Computed values

Calculations on IrIn2O6 (space group P42/mnm) with MACE-MPA-0 (machine-learned potential) yield a K_0 of 152 GPa.
With r2SCAN meta-GGA, we obtain for Pd5PtAl2 (space group I4/mmm) a K_0 of 194 GPa.
Calculations on Fe1 Ga3 N4 (space group #215) with MACE-MPA-0 (machine-learned potential) (remark: not the ground state) yield a K_0 of 144 GPa.
With PET-OMat-S (machine-learned potential), we obtain for Cu1 Fe1 Hf2 (space group #225) a K_0 of 144 GPa.